Computed values

| Formula | Symmetry | Functional | Lowest ω_opt(Γ) (< 0 if imaginary) [1/cm] |
|---|---|---|---|
| TiNbRh2Pt2Zn2 | C222 | SevenNet-l3i5 (machine-learned potential) | 60.37 |